Calculated properties

According to rev-vdW-DF2, Pd in place of one Ti atom 2.8 Å below the Si/Ti-terminated C54-TiSi2(131) surface (axes a < b < c) has a height of Pd above the clean surface's top atoms of -3.00 Å, a displacement of Pd from the lattice site of 0.19 Å, a distance from Pd to the nearest Si of 2.52 Å, a Bader charge of Pd of -0.67 e and a largest displacement of a host atom of 0.38 Å.